First-principles data

| crystal | case | functional | remark | harmonic wavenumber [cm-1] |
|---|---|---|---|---|
| a-SiO2 (4.1 OH/nm²) | gain peak (mostly the O-C stretch of CH3 bonded to O; the lower in wavenumber of 2 such) in the infrared difference spectrum (after less before, reacting groups only, field normal to the surface, 20 cm-1 line width) of the step O-H* + Si(nPr)(OMe)3 → O-Si(OMe)3* + C3H8, simulation cell of 1.5 nm² | r²SCAN+rVV10 | such values missed their lab check in r2SCAN+rVV10; one small patch, and a learned potential made the glass; the product may have lower forms | 1066 |